At the r2SCAN on r2SCAN+rVV10 geometries level, a C atom (bonded to 2 H, C and Al; C-C 1.54 Å, C-Al 2.02 Å) of intact adsorbed AlEt3 on a-Al2O3 (7.2 OH/nm²) (surface concentration Γ = 0.90 nm⁻²) (remark: one small patch, and a learned potential made the glass; the surface is metastable, as it has a lower form) shows an atoms-in-molecules (AIM) charge on C in the ground state of -0.52 e, an atoms-in-molecules (AIM) charge on C with the core vacancy present and its charge counted of -1.27 e and an adsorbate Bader electron gain in the core-hole state (overstates charge transfer) of 0.10.

At the r2SCAN + Boltzmann transport with a constant relaxation time level, rock-salt YP [Fm-3m] (r2SCAN structure) (remark: this method missed its lab check on Hall coefficients for a constant mean free path) shows an ordinary Hall effect (OHE) coefficient at 295 K (weak field, negative for electrons) of -26.3 ×10⁻¹⁰ m³/C.

At the r2SCAN+rVV10 level, a C atom (in C5H2F5O2; bonded to 2 F and C) of reacted hexafluoroacetylacetone (enol) (split into C5H2F5O2 (on Ti) and F (on Ti)) on pristine TiN (100) facet (surface concentration Γ = 0.86 nm⁻²) (remark: other products may be lower) shows a smallest bond length d(C–F) of 1.31 angstrom, a largest bonded C–F distance of 1.33 angstrom, a C-C bond distance of 1.34 angstrom and a z − z(top heavy atom of the adsorbate-free surface) of 3.4 angstrom.

At the r²SCAN level, Pca2₁ ZrO2 with La on 6.25% and Mo on 3.12% of the cation sites (at zero stress, single quasirandom Zr29La2MoO64 supercell without domain walls, tensor axes: 1 long axis, 3 along P (P = 0 in fluorite)) (remark: not checked against measurements) shows an elastic stiffness C44 of 76 GPa, an elastic stiffness C55 of 62 GPa and an elastic stiffness C66 of 95 GPa.

At the r2SCAN+rVV10 level, the reaction As-Se + H2O → As-OH + H-Se of one molecule with one As-Se bond in non-crystalline As2Se3 (at the bond giving the lowest saddle point located) (remark: barely checked against measurements; a learned potential made the glass; probably about 0.2 eV too low, to judge by coupled cluster on molecules; the molecule may have easier ways to react) shows an E_act with respect to the molecule's most favorable state next to the bond of 0.65 eV.

At the r2SCAN-D4//ωB97X-D3(BJ) level, the gas-phase ion-pair formation e⁻ + InH(NMe2) → InH⁺ + NMe2⁻ + e⁻ (remark: not checked against measurements) shows a 0 K thermochemical limit for the reaction of 8.57 eV.

According to r2SCAN+rVV10, the etch step (*NH)(*O)2SiF + CH3F(g) → (*O)2SiF2···*NH(CH3) (CH3F adding across the Si-N back bond; NH in place of one of the site's O neighbours) on α-cristobalite SiO2(101) with a single-silanol density of 4.9 × 10^14 cm⁻² (1.63 nm² surface cell) has a ZPE(TS) − ZPE(adsorbed state) of -0.04 eV, a ZPE(TS) − ZPE(separated reactants) of 0.00 eV, a ΔZPE of adsorption before reaction of 0.04 eV and a zero-point vibrational energy correction to the reaction energy, separated reactants to product of 0.14 eV.

According to rev-vdW-DF2, the dissociation of adsorbed CH3C(CH3)CH3 into adsorbed CH3C(CH2)CH3 and H on Mo/N-terminated β-Mo2N(001) has a d(C–H) at the transition state for the bond being cleaved of 1.55 angstrom, an absolute value of the transition-state imaginary frequency, frozen slab of 861 1/cm, a Bader charge on the adsorbate in the transition state (net) of -0.45 e and a ZPE correction to Ea,fwd of -0.14 eV.

According to r2SCAN+rVV10, the reaction HfCpCl3 → Hf(C5H5)Cl2* + Cl* (HfCpCl3 = trichloro(cyclopentadienyl)hafnium) on amorphous MoO3 with 4.1 OH per nm² (a model of molybdenum's native oxide) (1.46 nm² cell) (remark: this method missed its lab check on barriers; from a constrained structure, not a true saddle; one patch of a glass that a learned potential made) has an Ea from the adsorbed state of 0.57 eV and a transition-state energy relative to the separated reactants of -0.56 eV.

At the B3LYP-D4/C-PCM level, the first transition state for Sc-O bond cleavage by F⁻ in the Sc2O3 cluster model Sc(OH)F(H2O)-OSc(OH)2(H2O) in water (3 further explicit waters, etchant at 1 mol/L, a path on which the metal first binds the new group; at this point: Sc-F forms) shows a Sc–O(leaving group) distance of 2.146 angstrom, an imaginary frequency magnitude of 113 1/cm, a Sc···F distance for the bond being formed of 2.589 angstrom and an entering group–reaction centre–leaving group angle of 78 degrees.

According to transition-state theory on rev-vdW-DF2//r2SCAN+rVV10, bis(ethylcyclopentadienyl)ruthenium adsorbed on a full inhibitor layer of butanoic acid (bound by nPrCOOH + NH2* → C4H7O2* + NH3; 4.3 per nm²), less one molecule per cell, on a-Si3N4 with 4.3 NH2/nm² and 4.3 NH/nm² (at a gas pressure of 10 Pa, in a 1.16 nm² simulation cell) (remark: not checked against measurements; one patch of a glass that a learned potential made; the slab has a lower form; with estimated vibrations) has a base-10 logarithm of the equilibrium fractional coverage of the intact adsorbate at 250 °C, without reactions of -8.6.

At the r2SCAN+rVV10 level, the reaction Al-N + HCl → Al-Cl + H-N of one molecule with one Al-N bond in amorphous AlN (at one 1.89 Å bond picked as typical, with the attacked Al bonded to 4 N, and the leaving N to 4 Al at angles of 100°, 121° and 122° to the bond) (remark: this method missed its lab check on reaction energies; a learned potential made the glass; other bonds change too; the search is unsure in glasses with a metal; the molecule falls apart with no barrier; the attacked bond doesn't fully break) shows a reaction free energy (25 °C, 1 bar of each gas) of 3.12 eV, a reaction free energy (400 °C, 1 bar of each gas) of 3.77 eV and a reaction free energy (900 °C, 1 bar of each gas) of 4.62 eV.

At the RPBE level, Cu/Co(0001) (single Cu adatom, 0.25 ML C) (remark: the same calculation in r2SCAN+rVV10 missed its lab check on metal adatoms; the added element's arrangement is assumed) shows an energy change on adsorbing an isolated atom on the surface (negative if bound) of -2.560 eV.

At the rev-vdW-DF2 level, adsorbed SiH2OC(CH3)(CHC(CH3)(O)) on Mo(110) shows a shortest C–Mo bond length between adsorbate and surface of 2.22 angstrom, a shortest O–Mo bond length between adsorbate and surface of 2.11 angstrom, a shortest Si–Mo bond length between adsorbate and surface of 2.55 angstrom, a shortest H–Mo bond length between adsorbate and surface of 1.89 angstrom, a longest C-C bond length in the adsorbate of 1.51 angstrom and a maximum C–O bond distance in the adsorbate of 1.47 angstrom.

According to dielectric-dependent range-separated hybrid r2SCAN, Hf adatom on free-standing monolayer 2H-WSe2 (remark: the same atoms are lower as another defect; such values missed their lab check) has a charge-state transition level (+1/0) referenced to the VBM of 1.56 eV, a charge-state transition level (+1/0) under the CBM of 1.01 eV, a CTL (+1/0) w.r.t. vacuum of -4.20 eV, a charge-state transition level (0/-1) referenced to the VBM of 2.43 eV, a charge-state transition level (0/-1) under the CBM of 0.15 eV and a CTL (0/-1) w.r.t. vacuum of -3.34 eV.

At the RPBE//r2SCAN+rVV10 level, the removal of one surface atom as Al(g) on bare Al(110) following nitrogen adsorption, 13.3 × 10¹⁴ cm⁻² N added (0.90 nm² surface cell) (remark: not checked against measurements; a rebuilt layer, which a real surface needn't reach; an upper bound) shows an energy required for removal at the least strongly held site found, any ligands being taken from the surface of 3.14 eV.

At the RPBE//rev-vdW-DF2 level, MoB-type WB (remark: not checked against measurements) shows an enthalpy of formation of -0.36 eV atom⁻¹. As measured, it has a formation enthalpy of -17 kcal/mol (298 K).

According to LDA, Ca-doped wurtzite Zn0.67Mg0.33O with Ca on 8.33% of cation sites (σ = 0, single SQS configuration, Zn28Mg16Ca4O48) (remark: the same calculation in HSE06 missed its lab check) has a theoretical VBM–CBM gap (counting any defect levels) of 1.77 eV.

At the harmonic transition-state theory on optB88-vdW//rev-vdW-DF2 level, the reaction SiCl2CH3* → SiClCH3* + Cl* on Si-terminated TaSi2(10-12) (remark: the same calculation in rev-vdW-DF2 missed its lab check on barriers) shows a log₁₀ of the forward rate constant kf (s⁻¹) at 200 °C of 9.8, a log₁₀ of the forward rate constant kf (s⁻¹) at 300 °C of 10.3, a log₁₀ of the forward rate constant kf (s⁻¹) at 400 °C of 10.6 and a log10 of the reverse rate constant in s⁻¹ at 300 °C, per site at unit coverages of 8.3.

At the transition-state theory on rev-vdW-DF2//r2SCAN+rVV10 level, tricarbonyl(1,3-cyclohexadiene)ruthenium adsorbed on a full inhibitor layer of butylphosphonic acid (bound by BuPO3H2 → PC4H10O3* + ½ H2; 5.7 per nm²), less one molecule per cell, on clean (0001) surface of ruthenium (at a gas pressure of 10 Pa, in a 1.57 nm² simulation cell) (remark: not checked against measurements; the reference layer relaxed to a lower form; with estimated vibrations) shows a base-10 logarithm of the equilibrium fractional coverage of the intact adsorbate at 250 °C, without reactions of -10.9.

According to LC-ωPBE-D3(BJ)/SMD//B3LYP-D4 with no outer waters, the aqueous equilibrium [VO2(OH)2]⁻ + C6H6O2 ⇌ [VO2(C6H5O2)(OH)]⁻ + H2O (ligand, in any protonation state: catecholate) (remark: not checked against measurements, and ωB97M-V/SMD's mean absolute error on binding constants is 8.1 log units) has a common logarithm of the reaction equilibrium constant at 25 °C of 0.3.

At the HSE06-D3(BJ)//r2SCAN+rVV10 level, the reaction Hf(OtBu)4 → Hf(OtBu)3* + OtBu* (Hf(OtBu)4 = tetrakis(tert-butoxo)hafnium) on a-HfO2 (6.7 OH/nm²) (2.39 nm² supercell) (remark: not checked against measurements; one patch of a glass that a learned potential made) shows a reaction energy to the adsorbed products relative to the separated reactants (annealed surface) of -2.08 eV.

At the r2SCAN on HSE06 geometries level, a vacancy on the Ga sublattice (V(Ga)) in β-Ga2O3 [C2/m, no. 12] (charge -1, spin 1, on the Ga site with 4 O at a mean 1.84 Å, about C2h symmetry, nucleus: Ga with 6 O at 1.92 to 2.09 Å, 1.97 Å from the atom with the most spin, mean of 4 alike) (remark: the isotropic part lacks core polarization; in a test radical the isotropic part was over 25% off the all-electron value) shows a Fermi contact term for ⁶⁹Ga of -45.8 MHz and an anisotropic part (A∥ − a_iso)/2 of the ⁶⁹Ga hyperfine interaction of -0.25 MHz.

According to ωB97M-V//ωB97X-D3(BJ), the gas-phase electron-impact dissociative ionization MoOCl(NH2) + e⁻ → O⁺ + MoCl(NH2) + 2e⁻ (remark: not checked against measurements; a ground state's spin is unsure) has a 0 K thermochemical limit for the reaction of 20.21 eV.

According to DD-RSH-CAM, Cd on Ga's site in GaAl7N8 [Cm] (an ordered alloy) has a shortest Cd–N bond length, q = +1 of 2.08 angstrom, a Cd displacement from the ideal lattice site, charge state +1 of 0.10 angstrom, a shortest Cd–N bond length, q = 0 of 2.12 angstrom, a Cd displacement from the ideal lattice site, charge state 0 of 0.09 angstrom, a shortest Cd–N bond length, q = -1 of 2.16 angstrom and a Cd displacement from the ideal lattice site, charge state -1 of 0.02 angstrom.

According to LDA, rutile TiO2 with 4 O replaced by F and 1 titanium vacancy in a supercell of 8 formula units (most favorable arrangement found, cell and ions relaxed, space group C2/m, axes referred to ideal rutile, a ≤ b) (remark: the same calculation in PBEsol on the r2SCAN+rVV10 structure missed its lab check) has an ε∞,aa of 5.92, an ion-clamped dielectric constant along b of 5.92 and a high-frequency relative permittivity parallel to the c axis of 6.41.

According to r2SCAN+rVV10//rev-vdW-DF2, the reaction Al(CH3CH(CH2)CH3)Cl2* → AlCl2* + CH3CH(CH2)CH3* on Al/Rh-terminated RhAl(110) (remark: this method puts whole depositions too far uphill) has a ΔE_rxn (species adsorbed separately) of 0.12 eV.

At the rev-vdW-DF2 with HSE06 band edges level, an interstitial P atom (P(i)) in rocksalt MgO (μi = μi(pure element) for every species) (remark: a lower state may be missing; an unsure finite-size correction; not checked against measurements) shows a midgap formation energy of 9.15 eV and a stable charge state q at midgap EF of 3 e.

At the r²SCAN level, the 12 O atoms (those within 4 Å of the defect) at an O vacancy (charge 0; the missing O was bonded to 4 Zn; nearest metals Zn at 1.7 Å, Zn at 1.9 Å, Zn at 2.1 Å, Zn at 2.8 Å and Zn at 2.9 Å) in amorphous oxide of In and Zn in the atomic ratio 1:5 (remark: not checked against measurements; a learned potential made the glass; it may ionize in a larger cell) shows an initial-state ⟨EB(defect) − EB(no defect)⟩ for the O 1s level of the same atoms of 0.04 eV.

At the r2SCAN ΔSCF on r2SCAN+rVV10 geometries level, a surface Ru atom (bonded to H, 6 Al and 4 Ru, and to 2 C of the adsorbate; 0.2 Å above the adsorbate-free surface's top heavy atom) beside reacted ZnEt2 (split into C2H5Zn (on Ru) and C2H5 (on Ru)) on pristine RuAl (110) facet (surface concentration Γ = 1.00 nm⁻²) (remark: its lab check passed, but had no case like this; its calibration, in a metal, may not carry over; other products may be lower) shows an EB(Ru 3d5/2) (EF = 0, calibrated to one experimental line) of 279.15 eV.

At the HSE06 + one-dimensional multiphonon theory level, Tc replacing Si (Tc(Si)) in zincblende Si0.5Ge0.5 (ordered alloy, total magnetic moment 2 μB for q = +1 and 1 μB for q = 0) (remark: other routes probably dominate; such values missed their lab check badly, and real capture can be far faster) shows a direct NMP hole capture cross section, 300 K, charge state 0 of 4.7e-20 cm², a direct NMP hole capture cross section, 150 K, charge state 0 of 8.1e-20 cm², a direct NMP hole capture cross section, 450 K, charge state 0 of 3.3e-20 cm², a Cp (300 K, direct multiphonon capture, defect charge q = 0 before capture) of 8e-13 cm³/s and an Ea(σp) near 300 K, q = 0 before capture of -0.02 eV.

At the PBEsol level, rutile TiO2 with 2 Ti replaced by Al and 1 oxygen vacancy in a supercell of 16 formula units ((001) film, biaxial strain ε = +2%, minimum-energy configuration among those sampled, Cm space group, ideal rutile coordinates with a ≤ b) (remark: the same calculation in PBEsol on the r2SCAN+rVV10 structure missed its lab check; the rutile cell can't hold a distortion that may lower it) shows an ε∞,aa of 5.93, an ion-clamped dielectric constant along b of 5.93 and a high-frequency relative permittivity parallel to the c axis of 7.40.